We ran DFT (PBE) on the (010) surface of PdNiGeSi (Pmc21) (18.2 Å film) and found that its nearest-neighbor distance averaged over all atoms is 2.373 Å, its slab thickness between the outermost nuclei is 16.84 Å and its min. internuclear distance is 2.333 Å.

When Hf1 O4 Zn2 (No. 141) is calculated with DFT (PBEsol), the lattice parameter a is 6.115 Å and the c-axis length is 8.651 Å.